DFT results

Ca₂Pt₅AuAl₄ in Cmmm, No. 65 | DFT-HSE06 | E_form -1.1 eV/atom
SrMgAl₄ in P6/mmm, No. 191, uniaxially strained by -1% along [112̄0] | PET-MAD-S 1.6 (machine-learned potential) (remark: without LO-TO splitting) | highest optical phonon frequency at Γ 325 1/cm